Computed values

r²SCAN gives S5SeSn6 (P-3m1) a theoretical Eg of 0.00 eV.